First-principles data

TiZrTa2Si2 (I4mm) | DFT-HSE06 | calculated band gap 0.00 eV